First-principles data

r2SCAN+U gives MgMnAs2O7 in P21/c a Mn 3d electron count per atom (filled states) of 5.1, a manganese 3d band centre (filled states only, valence band top at zero) of -2.17 eV, an As 4s electron count per atom (filled states) of 0.5, an arsenic 4s band centre (filled states only, valence band top at zero) of -9.95 eV, an As 4p electron count per atom (filled states) of 1.2 and an arsenic 4p band centre (filled states only, valence band top at zero) of -6.15 eV.
r²SCAN predicts that Rb3Ag2ZnF9 in P-3m1 has a Rb 4p electron count per atom (filled states) of 6.0, a rubidium 4p band centre (filled states only, valence band top at zero) of -8.96 eV, an Ag 4d electron count per atom (filled states) of 9.4, a silver 4d band centre (filled states only, valence band top at zero) of -2.81 eV, a Zn 3d electron count per atom (filled states) of 9.9 and a zinc 3d band centre (filled states only, valence band top at zero) of -4.30 eV.
r²SCAN gives ScFeSi in I4/mmm a Sc 3d electron count per atom (filled states) of 1.9, an EF-referenced center of mass of the occupied Sc 3d partial DOS of -1.72 eV, a Fe 3d electron count per atom (filled states) of 6.7, an EF-referenced center of mass of the occupied Fe 3d partial DOS of -2.65 eV, a Si 3p electron count per atom (filled states) of 3.3 and an EF-referenced center of mass of the occupied Si 3p partial DOS of -2.92 eV.
r²SCAN predicts that La6UO12 in R-3 has a U 5f electron count per atom (filled states) of 2.4, a uranium 5f band centre (filled states only, valence band top at zero) of -1.73 eV, an O 2p electron count per atom (filled states) of 4.7 and an oxygen 2p band centre (filled states only, valence band top at zero) of -1.43 eV.
r²SCAN gives La2Ni3Cu in Fmmm a La 5d electron count per atom (filled states) of 2.3, an EF-referenced center of mass of the occupied La 5d partial DOS of -2.45 eV, a La 4f electron count per atom (filled states) of 0.2, an EF-referenced center of mass of the occupied La 4f partial DOS of -1.81 eV, a Ni 3d electron count per atom (filled states) of 8.9 and an EF-referenced center of mass of the occupied Ni 3d partial DOS of -1.78 eV.
r²SCAN predicts that Y2OSe2 in Pnma has an Y 4d electron count per atom (filled states) of 1.5, an yttrium 4d band centre (filled states only, valence band top at zero) of -2.87 eV, an O 2p electron count per atom (filled states) of 4.9, an oxygen 2p band centre (filled states only, valence band top at zero) of -3.51 eV, a Se 4p electron count per atom (filled states) of 4.8 and a selenium 4p band centre (filled states only, valence band top at zero) of -1.81 eV.
r²SCAN gives Zr2AgAl3 in R-3m a Zr 4d electron count per atom (filled states) of 3.1, an EF-referenced center of mass of the occupied Zr 4d partial DOS of -1.60 eV, an Ag 4d electron count per atom (filled states) of 9.7, an EF-referenced center of mass of the occupied Ag 4d partial DOS of -5.94 eV, an Al 3p electron count per atom (filled states) of 2.4 and an EF-referenced center of mass of the occupied Al 3p partial DOS of -3.28 eV.
r2SCAN+rVV10 predicts that CaIrBi2 in P4/nmm has an Ir 5d electron count per atom (filled states) of 8.2, an EF-referenced center of mass of the occupied Ir 5d partial DOS of -2.83 eV, a Bi 6s electron count per atom (filled states) of 1.8, an EF-referenced center of mass of the occupied Bi 6s partial DOS of -11.29 eV, a Bi 6p electron count per atom (filled states) of 3.6 and an EF-referenced center of mass of the occupied Bi 6p partial DOS of -3.20 eV.
r²SCAN predicts that SrLa3Al8 in P3m1 has a La 5d electron count per atom (filled states) of 2.4, an EF-referenced center of mass of the occupied La 5d partial DOS of -1.96 eV, a La 4f electron count per atom (filled states) of 0.2, an EF-referenced center of mass of the occupied La 4f partial DOS of -1.27 eV, an Al 3p electron count per atom (filled states) of 2.1 and an EF-referenced center of mass of the occupied Al 3p partial DOS of -2.65 eV.
r²SCAN predicts that Mo2Fe5AlB2 in P4/mbm has a B 2p electron count per atom (filled states) of 2.7 and an EF-referenced center of mass of the occupied B 2p partial DOS of -4.53 eV.
r2SCAN+rVV10 predicts that C14H14CdN4O4 in Iba2 has a N 2p electron count per atom (filled states) of 3.7, a nitrogen 2p band centre (filled states only, valence band top at zero) of -6.03 eV, a H 1s electron count per atom (filled states) of 0.6 and a hydrogen 1s band centre (filled states only, valence band top at zero) of -6.99 eV.
r2SCAN+U predicts that LaAlNpO6 in P-31c has a La 5d electron count per atom (filled states) of 1.0, a lanthanum 5d band centre (filled states only, valence band top at zero) of -2.83 eV, a La 4f electron count per atom (filled states) of 0.2, a lanthanum 4f band centre (filled states only, valence band top at zero) of -1.83 eV, an Al 3p electron count per atom (filled states) of 0.6 and an aluminum 3p band centre (filled states only, valence band top at zero) of -3.79 eV.